Calculated properties

DFT (PBE) predicts that MoWCd2O8 (P2, No. 3) (uniaxial strain ∥ [001]: -1.2%) (remark: doubtful) has an orientationally averaged effective hole mass (harmonic average) of 1.181 m₀.

DFT (PBE) gives Ta2ScYO8 (P2, No. 3) (uniaxial strain ∥ [010]: -1.6%) (remark: doubtful) an orientationally averaged effective hole mass (harmonic average) of 2.157 m₀.

TPSS gives HfZrPb2O6 (I4mm, No. 107) an orientationally averaged effective hole mass (harmonic average) of 0.559 m₀.

AM05 predicts that Ga2Al3As5 (I-4m2) (+1.6% biaxial strain in the (001) plane) has an orientationally averaged effective hole mass (harmonic average) of 0.136 m₀.

WC predicts that PbSiO3 (Pm-3m, No. 221) ((111)-plane biaxial strain: +0.8%) has an orientationally averaged effective hole mass (harmonic average) of 0.493 m₀.

DFT (PBE) gives inverse spinel SnZn2O4 (Imma, No. 74) (remark: doubtful) an orientationally averaged effective hole mass (harmonic average) of 1.752 m₀.

DFT (PBEsol) gives Al2YScO6 (R3, No. 146) (remark: doubtful) an orientationally averaged effective hole mass (harmonic average) of 2.391 m₀.

DFT (PBE) gives SnTiSr2O6 (I4/m, No. 87) (remark: doubtful) an orientationally averaged effective hole mass (harmonic average) of 1.723 m₀.

DFT (PBEsol) predicts that Sn2Ba3As4 (P2_1/c, No. 14) (+3.6% strain along the [001] axis, no transverse cell relaxation) has an orientationally averaged effective hole mass (harmonic average) of 1.115 m₀.

DFT (PBEsol) gives ordered Mg0.2Zn0.8O (R3m, No. 160) ((10-10)-plane biaxial strain: -1%) an orientationally averaged effective hole mass (harmonic average) of 0.537 m₀, an elastic strain energy of 1.475 meV atom⁻¹ and a ⟨σ∥⟩ (tension positive) of -1.852 GPa.

PBE+D3 gives SnGe2SiO8 (Immm, No. 71) (uniaxial strain ∥ [001]: +1.5%) an orientationally averaged effective hole mass (harmonic average) of 1.406 m₀.

DFT (PBE) gives Al4N3F3 (C2, No. 5) ((001)-plane biaxial strain: +2%) an orientationally averaged effective hole mass (harmonic average) of 2.196 m₀ and a ⟨σ∥⟩ (tension positive) of 5.516 GPa.

optB88-vdW gives NbCl2Br2 (Cm) (remark: doubtful) an orientationally averaged effective hole mass (harmonic average) of 7.833 m₀.

DFT (PBEsol) predicts that AlPt2Ti2P (R3m, No. 160) has an orientationally averaged effective hole mass (harmonic average) of 0.919 m₀.

revPBE gives Ga2InP3 (R3, No. 146) an orientationally averaged effective hole mass (harmonic average) of 0.181 m₀.

GFN1-xTB (tight binding) predicts that Mo2SSe3 (P-6m2) (-1.5% biaxial strain in the (0001) plane, other dimensions held) (remark: doubtful: it relaxed to a cell whose proportions differ from the given one's by over 8%) has an orientationally averaged effective hole mass (harmonic average) of 1.490 m₀, an elastic strain energy of 4.430 meV atom⁻¹ and a ⟨σ∥⟩ (tension positive) of -2.525 GPa.

DFT (PBEsol) predicts that tetragonal chalcocite (Cu2S) (uniaxial strain ∥ [110]: +0.5%) (remark: doubtful) has an orientationally averaged effective hole mass (harmonic average) of 0.951 m₀. Experiment gives unstrained Cu2S (phase not stated) a hole mass of 0.7 m_e (300 K).

DFT-LDA predicts that ZrIn2PbO6 (R32, No. 155) has an orientationally averaged effective hole mass (harmonic average) of 1.958 m₀.

DFT-LDA predicts that Janus SnSSe (P3m1) (+1% biaxial strain in the (0001) plane) has an orientationally averaged effective hole mass (harmonic average) of 0.565 m₀.

r2SCAN+rVV10 predicts that CdGeO2 (P4/nmm) (remark: doubtful) has an orientationally averaged effective hole mass (harmonic average) of 1.603 m₀.

DFT (PBEsol) gives Ti2Si3C5 (P3m1, No. 156) (+2.4% strain along the [1-100] axis, no transverse cell relaxation) (remark: doubtful) an orientationally averaged effective hole mass (harmonic average) of 0.679 m₀.

DFT (PBEsol) gives Al3SbAs2 (P3m1, No. 156) an orientationally averaged effective hole mass (harmonic average) of 0.225 m₀, a G_Hill of 34.79 GPa, an aggregate Young's modulus Y (VRH) of 88.40 GPa, a C11 of 116.3 GPa and a C12 of 40.10 GPa.

DFT (PBE) gives TiSi3O8 (C2/m) an orientationally averaged effective hole mass (harmonic average) of 1.528 m₀.

DFT (PBE) gives BeCd3S2Se2 (P3m1) an orientationally averaged effective hole mass (harmonic average) of 0.362 m₀.

r2SCAN meta-GGA gives Zn5MgO6 (Cm, No. 8) an orientationally averaged effective hole mass (harmonic average) of 0.695 m₀.

DFT (PBEsol) gives alpha-quartz SiO2 ((0001)-plane biaxial strain: -2.4%) (remark: doubtful) an orientationally averaged effective hole mass (harmonic average) of 3.414 m₀.

r2SCAN meta-GGA gives AlInSc5N7 (Cm, No. 8) ((001)-plane biaxial strain: -2.4%) an orientationally averaged effective hole mass (harmonic average) of 0.572 m₀ and a ⟨σ∥⟩ (tension positive) of -12.50 GPa.

r2SCAN meta-GGA predicts that ZrHfPbBaO6 (Pmmm, No. 47) (uniaxial strain ∥ [010]: +1%) (remark: doubtful) has an orientationally averaged effective hole mass (harmonic average) of 1.689 m₀.

PBE+D3(BJ) gives Se3Cl2 (P21/c) (-1.2% uniaxial strain along [100]) (remark: doubtful) an orientationally averaged effective hole mass (harmonic average) of 1.798 m₀.

DFT (PBE) predicts that Ti2CaBaO6 (P4mm, No. 99) (remark: doubtful) has an orientationally averaged effective hole mass (harmonic average) of 1.586 m₀.

AM05 gives InSc6N7 (Immm, No. 71) (uniaxial strain ∥ [010]: -1.5%) (remark: doubtful: the gap is so narrow that the bands may be inverted) an orientationally averaged effective hole mass (harmonic average) of 0.398 m₀.

DFT (PBE) predicts that SnAl2BaO6 (R32, No. 155) (under 4.5 GPa) (remark: doubtful) has an orientationally averaged effective hole mass (harmonic average) of 1.197 m₀.